DFT results

When Hf<sub>0.5</sub>Zr<sub>0.5</sub>O<sub>2</sub>:Ce (Pca2₁, Ce on 6.25% of cation sites) (Hf<sub>15</sub>Zr<sub>15</sub>Ce<sub>2</sub>O<sub>64</sub> SQS (one configuration), (001) film strained biaxially by -1%, collective polarization reversal with role reversal of polar and spacer layers) is calculated with HSE06 on r²SCAN+rVV10 geometries, the calculated band-gap energy (at the transition state) is 4.23 eV. When the gas-phase reaction Cd(OMe)2 → Cd(OMe) + OMe is calculated with a collision-limit estimate on ωB97M(2)//PBE0-D3(BJ) (remark: not checked against measurements), the log10 of the upper limit to the high-pressure-limit rate constant (s⁻¹) at 200 °C is -11.8, the log10 of the upper limit to the high-pressure-limit rate constant (s⁻¹) at 300 °C is -6.5 and the log10 of the upper limit to the high-pressure-limit rate constant (s⁻¹) at 400 °C is -2.7. We ran PBE0-D3(BJ)//ωB97X-D3(BJ) on the gas-phase silylation Mo((CH3)3CN)2(N(CH3)2)2 + Si2H6 → Mo((CH3)3CN)2(N(CH3)2)(SiH3) + SiH3N(CH3)2 (remark: not checked against measurements) and found that its enthalpy change from reactants to products at 298 K is -14.3 kJ mol⁻¹. We ran PBEsol ΔSCF on r²SCAN+rVV10 geometries on an N atom (in C8H22HfN3; bonded to 2 H and Hf; accepting an H bond from O) of the adsorbed product of the step O-Hf(NEt2)3* + NH3 → O-Hf(NH2)(NEt2)2* + HNEt2 (earlier: Hf(NEt2)4 binds at O-H and loses NEt2 as HNEt2) on α-cristobalite SiO<sub>2</sub>(101) surface with 4.9 single silanol groups per nm² (adsorbed at a surface density of 0.61 × 10¹⁴ per cm²) (remark: its lab check passed, but had no case like this; the product may have lower forms) and found that its N 1s binding energy (referenced to the vacuum level of the adsorbate-free surface, calibrated to one measured line) is 403.42 eV. When the dissociation of an isolated TiFCl<sub>2</sub> molecule into TiCl<sub>2</sub> and F⁻ upon capture of a free electron is calculated with ωB97M-V//ωB97X-D3(BJ) (remark: not checked against measurements), the thermodynamic threshold energy at 0 K is 2.64 eV. We ran DFT-r2SCAN on the (314) twin boundary in C11b MoSi2 (remark: not checked against measurements) and found that its grain-boundary energy γ<sub>GB</sub> is 2.062 J/m² and its excess volume per unit interface area is 0.15 angstrom. When LiRhSn<sub>4</sub> [I4/mcm, no. 140] (after r2SCAN structural relaxation) is calculated with LAK, the average carrier speed at the Fermi level is 7.85 ×10⁵ m/s. We ran scalar-relativistic r²SCAN on an isolated pair of neutral Ti and Zr atoms (lowest electronic state found, classical scattering by the repulsive part of the potential, by centre-of-mass energy) (remark: not checked against measurements) and found that its elastic momentum-transfer cross section Q<sub>m</sub> at 100 eV is 3.86 Å², its elastic momentum-transfer cross section Q<sub>m</sub> at 300 eV is 2.43 Å², its elastic momentum-transfer cross section Q<sub>m</sub> at 1000 eV is 1.31 Å² and its elastic momentum-transfer cross section Q<sub>m</sub> at 3000 eV is 0.647 Å². When Sr<sub>Mo</sub> in 2H-moly disulfide is calculated with DD-RSH-CAM (remark: this charge state isn't settled), the d<sub>NN</sub>(Sr–S) at q = -4 is 2.65 angstrom and the off-center displacement of Sr (charge state -4) is 0.05 angstrom. When CH3CH(CH3)NH adsorbed on Si-terminated NiSi2(111) is calculated with r²SCAN+rVV10//rev-vdW-DF2 (remark: the same calculation in rev-vdW-DF2 missed its lab check), the formation energy relative to CH<sub>4</sub>(g), NH<sub>3</sub>(g) and H<sub>2</sub>(g) is 1.13 eV. We ran DFT-HSE06 on O_i near the a-HfO<sub>2</sub>/a-InGaZn<sub>4</sub>O<sub>7</sub> interface (d = 1.9 Å from interface 1 into a-HfO<sub>2</sub>, first shell: 2 Hf / 1 O (charge +2), 4 Hf (charge -2)) (remark: one site in one model; this method missed its lab check) and found that its isotropic hyperfine coupling constant A<sub>iso</sub> of the 17O nucleus with the most spin density, charge state -1 is -46.5 MHz. When an O atom (neighbours Ga at 1.87 Å (which has 5 O), Zn at 1.97 Å (3 O), Zn at 2.04 Å (4 O), In at 2.40 Å (6 O); 2.4 Å from the defect) at an O vacancy (charge 0; the missing O was bonded to 1 Ga and 3 Zn; nearest metals Zn at 1.5 Å, Zn at 1.6 Å, Zn at 1.6 Å, Ga at 2.7 Å and In at 3.5 Å) in a-In–Ga–Zn–O with cation ratio In:Ga:Zn = 1:2:1 (1 eV broadening applied, energy calibrant: measured ZnO peak) is calculated with r²SCAN with a full core hole (remark: such values missed their lab check; a learned potential made the glass), the O K-edge absorption onset at a cross section of 0.25 Mb is 532.36 eV, the O K-edge XAS centroid (528–548 eV) is 538.75 eV, the energy position of peak 1 of 3 in the O K-edge X-ray absorption near-edge structure is 534.7 eV, the O K-edge absorption peak energy (2nd of 3 peaks) is 539.0 eV and the position of the 3rd of 3 oxygen K-edge X-ray absorption peaks is 542.7 eV. When B interstitial at the Σ3 (112)[1-10] symmetric tilt grain boundary in CsCl-type NiAl (most stable interstitial site, solute coverage of 1 atom per 0.80 nm²) is calculated with DFT-r2SCAN (remark: not checked against measurements), the segregation energy, E<sub>seg</sub>, with the solute at an interstitial site in bulk NiAl as reference (negative for attraction) is -1.83 eV. We ran ωB97M-V//ωB97X-D3(BJ) on gaseous HfH (name: hafnium monohydride) (remark: spin-contaminated) and found that its Hf 5d weight in the hole orbital created by vertical ionization is 89 %, its portion of the vertically ionised orbital falling outside the shells occupied in the free atoms is 10 % and its r<sub>rms</sub> (ionized orbital, vertical ionization) is 1.4 angstrom. We ran PBE0-D3(BJ)//ωB97X-D3(BJ) on the gas-phase dissociative ionization e⁻ + Ni(MeCp)H → Ni(MeCp) + H⁺ + 2 e⁻ (remark: not checked against measurements) and found that its thermodynamic threshold energy at 0 K is 16.51 eV. We ran optB88-vdW//rev-vdW-DF2 on the surface reaction ScCp2Cl(ads) + AlH<sub>2</sub>(ads) → ScCp2(ads) + AlH<sub>2</sub>Cl(ads) on Al/Sc-terminated Al<sub>3</sub>Sc(111) (remark: the same calculation in rev-vdW-DF2 missed its lab check) and found that its E<sub>TS</sub> − E<sub>IS</sub>, with the reactants adsorbed separately as the initial state is 0.65 eV.